Simulation summary

With AM05, we obtain for the (001) surface of HfNb2Sb (space group Cmcm) (7.1 Å film) a work function of 3.54 eV.